Compound  System  Functional  Remark  Mean pre-modification ICOHP of the unbroken back bonds to Si for a lifted surface Ti atom that binds 5 added S [eV]  Mean ICOHP per surviving Ti–Si back bond on the modified surface (lifted surface Ti bonded to 5 of the added S atoms) [eV]
restructured form of adsorbate-free C54-TiSi₂(001) after adsorbing 7.7 S per nm²  lateral cell area of 1.57 nm²  r2SCAN+rVV10  a rebuilt layer, which a real surface needn't reach; from a provisional projection  -2.27  -1.02